[DFT (PBEsol)] intergranular diffusion of Ga along the Σ5 (210)[001] symmetrical tilt boundary in fcc Rh (remark: the same calculation in r2SCAN missed its lab check): migration barrier of the pair of substitutional Ga and a vacancy on Rh sites (along [001]) = 1.27 eV, migration barrier of the pair of substitutional Ga and a vacancy on Rh sites (along [1-20]) = 1.63 eV, migration barrier of the Ga interstitial or interstitialcy (along [001]) = 1.29 eV, migration barrier of the Ga interstitial or interstitialcy (along [1-20]) = 1.90 eV